First-principles data

Task: estimate the r2SCAN+U result for SnCrGeO6 (P42nm, #102).
Answer: mean Bader basin volume (Cr) 6.9 Å³, mean Bader basin volume (Sn) 9.6 Å³, mean Bader basin volume (Ge) 6.2 Å³ and mean Bader basin volume (O) 11.6 Å³

Q: What does DFT (r2SCAN) give for Cu3PtPd (C2/m, #12)?
A: The volume is 13 Å³ per atom.